Computed values

1. Fm-3m AgCl(110) on I-42d CuGaS2(101), fit 2: r²SCAN+rVV10 work of separation 0.811 J/m², shortest distance across 2.23 Å, interface dipole -0.510 eV
2. Fm$\bar{3}$m NbN(100) with a Pm$\bar{3}$m HoTl(110) overlayer: r²SCAN+rVV10 work of separation 2.09 J/m², shortest distance across 2.33 Å, contact potential 0.798 eV